DFT results

compound & symmetry & functional & result \\
\hline
Ag3Ga6Al & P-3m1 & r2SCAN meta-GGA & maximum ρλ over the transport axes 18.8 ×10⁻¹⁶ Ω m² \\
Zr6PtC4 & Cmcm & r2SCAN meta-GGA & DOS at the Fermi level (SOC included) 0.29 per eV per atom; atomisation energy per atom including spin-orbit effects 7.29 eV atom⁻¹ \\
Mg2NiAu4 & I4/mmm & r2SCAN meta-GGA & reflection dip wavelength λ$_{dip}$ 720 nm; reflectivity at the dip 64 % \\
Zr2TaAu & Pmmm & r2SCAN meta-GGA & number of 4d electrons per zirconium atom in filled states 3.1; occupied Zr 4d band centre relative to E$_{F}$ -1.86 eV; number of 5d electrons per tantalum atom in filled states 4.0; occupied Ta 5d band centre relative to E$_{F}$ -1.48 eV; number of 5d electrons per gold atom in filled states 9.5; occupied Au 5d band centre relative to E$_{F}$ -5.35 eV \\